{"compound": "Ag2AlCu5", "space_group": "I4/mmm, No. 139", "method": "DFT-PBEsol", "room-temperature resistivity [μΩ·cm]": 5}
{"compound": "Cu4LaZn", "space_group": "F-43m, No. 216", "system": "on the lattice of LaAuCu4", "method": "DFT-PBEsol", "room-temperature resistivity [μΩ·cm]": 33}
{"compound": "CaCo2Ge2", "space_group": "I4/mmm, No. 139", "method": "DFT-PBEsol", "room-temperature resistivity [μΩ·cm]": 14}
{"compound": "Ga2AlN2P", "space_group": "P3m1", "system": "-2% biaxial strain in the (11-20) plane", "method": "DFT (r2SCAN)", "remark": "doubtful", "room-temperature resistivity [μΩ·cm]": 34}